{"formula": "α-cristobalite SiO2(101) with 4.9 single silanols per nm²", "case": "C atom (in C8H17FeN2; bonded to H, N and 2 C; one of 2 alike) of the adsorbed product of the step O-H* + Fe(iPr-amd)2 → O-Fe(iPr-amd)* + HiPr-amd (iPr-amd = N,N'-diisopropylacetamidinato), coverage 0.61 per nm²", "xc": "r²SCAN on r²SCAN+rVV10 geometries", "remark": "the product may have lower forms; less sure, as electrons probably drifted into a level that the hole pulls down", "final-state Bader charge of C, including the core-hole charge [e]": -0.72, "adsorbate Bader electron gain in the core-hole state (overstates charge transfer)": 0.09}
{"formula": "bulk solid phase of MnCl2", "sg": "R-3m", "case": "etch reaction MnCl2(s) + 2 PF3(g) → MnCl2(PF3)2(g)", "xc": "HSE06-D3(BJ)//r²SCAN+rVV10", "remark": "only r2SCAN+rVV10 has a lab check's verdict", "overall ΔE per removed atom [eV]": 1.77}
{"formula": "gas-phase oxidative addition Ir(EtCp)(CO) + HCl → IrH(EtCp)Cl(CO)", "xc": "ωB97X-D3(BJ)", "Hirshfeld charge of the iridium atom in the product [e]": 0.15}
{"formula": "TeZn", "case": "substitutional Sc on the Zn site", "xc": "DD-RSH-CAM", "remark": "this method missed its lab check on levels", "luminescence band width at 300 K for capture of a hole by the defect with charge 0 [eV]": 0.23}
{"formula": "MoP", "sg": "P-6m2, #187", "case": "substitutional Zn on the Mo site, rich limits from the elemental reference phases or the onset of spontaneous vacancy formation, neglecting secondary compound phases", "xc": "optB86b-vdW on r²SCAN geometries", "remark": "not checked against measurements", "Zn impurity formation energy in the Mo-rich limit, referenced to bulk Zn [eV]": 2.80, "Zn impurity formation energy in the P-rich limit, referenced to bulk Zn [eV]": 1.43}
{"formula": "Al0.25Ga0.75N capped with Si3N4 on its polar surfaces", "case": "N vacancy (charge +1; 5.3 Å into the amorphous Si3N4 from the interface at the N face (000-1) of Al0.25Ga0.75N; nearest its centre are Si at 1.4 Å, Si at 1.8 Å and N at 2.2 Å) in a stack", "xc": "PBEsol on HSE06 geometries", "remark": "atoms' shifts narrowly missed their lab check; one small model of the interface; includes a wider rearrangement of the stack", "defect-induced ΔEB(N 1s) (initial state, averaged over 2 atoms 2.8 Å from the defect center, lower of 2 distinct values there) [eV]": -0.07, "initial-state ΔBE(N 1s) due to the defect (single atom, higher ΔBE of 2 site types 2.8 Å from defect center) [eV]": 0.25, "defect-induced N 1s core-level binding energy shift (initial-state approximation, single atom at 2.9 Å from the defect centre, lower-valued of 2 groups there) [eV]": -0.06, "initial-state ΔBE(N 1s) due to the defect (single atom, higher ΔBE of 2 site types 2.9 Å from defect center) [eV]": 0.12, "defect-induced Si 2p core-level binding-energy shift without final-state effects, for an individual atom 3.0 Å from the defect centre [eV]": -0.06, "defect-induced N 1s core-level binding-energy shift without final-state effects, for an individual atom 3.1 Å from the defect centre [eV]": 0.02}
{"formula": "ferroelectric orthorhombic HfO2", "case": "Mg–Ta defect pair (Mg(Hf)–Ta(Hf)), charge 0, spin 1/2, about C1 symmetry, nucleus: O with 1 Mg at 2.10 Å and 2 Hf at 2.24 Å, with the most spin", "xc": "DFT-HSE06", "remark": "this charge is never the stable one; the electron may be partly the host's own", "¹⁷O principal hyperfine coupling constant (smallest in magnitude) [MHz]": 77.7, "¹⁷O A-tensor eigenvalue of intermediate magnitude [MHz]": 79.1, "¹⁷O principal hyperfine coupling constant (largest in magnitude) [MHz]": -301, "A_iso^core(¹⁷O) [MHz]": 108}
{"formula": "RuCl4* + H* → RuCl3* + HCl* step on the (110) surface of RuAl with mixed Al/Ru termination", "xc": "RPBE//rev-vdW-DF2", "remark": "this method puts whole depositions too far uphill", "energy of reaction with all species adsorbed separately [eV]": 1.90}